{"formula": "film of polar orthorhombic ZrO2(100) on GeS(001)", "xc": "r2SCAN+rVV10 with HSE06 band edges", "ΔE_v (ZrO2 relative to GeS) [eV]": -2.94, "ΔE_c (ZrO2 relative to GeS) [eV]": 0.87}
{"formula": "P63/m LaBr3(10-10) on F-43m BN(111)B", "xc": "r2SCAN+rVV10", "work of separation (WoS) [J/m²]": 0.07, "minimum distance across the interface d_min [angstrom]": 2.13, "dipole-induced potential shift at the interface [eV]": -1.34}